Simulation summary

Crystal & System & Functional & Remark & Segregation energy from a substitutional site in bulk RuAl (negative if bound) [eV] \\
\hline
Σ5 (310)[001] symmetric tilt coincidence-site-lattice boundary in CsCl-type RuAl with Cl occupying the Al site & substituting on the most compressed Al site, one solute atom per 0.84 nm² & DFT (r2SCAN) & not checked against measurements & -0.59 \\